First-principles data

compound	system	functional	remark	energy change on moving the solute from a substitutional site in bulk Ru to the segregation site [eV]
tungsten impurity at the (20-21)[1-210] symmetric tilt boundary in hexagonal close-packed ruthenium	solute replacing Ru at 2.2 Å from the GB plane, coverage of 1 atom per 0.72 nm²	r2SCAN	this method missed its lab check	-0.05